Computed values

According to r2SCAN+rVV10, interstitial N at the coincidence interface of Pnma NiSi(010) with two sheets of graphene (one solute atom in 1.13 nm², cells matched 4:21 at the surfaces, in-plane twist 12.6°, graphene strains 2.4% and 1%) (remark: not checked against measurements; an idealized interface, with no sites tried inside the graphene) has a free-surface segregation energy from an interstitial site in bulk NiSi (negative if bound) (solute on the graphene fracture surface) of 2.43 eV.